DFT results

compound  symmetry  functional  net magnetisation [μB per formula unit]
CmOAt  P4/nmm  r2SCAN+rVV10  0.00
CmHCl2  R3m  r2SCAN+rVV10  0.00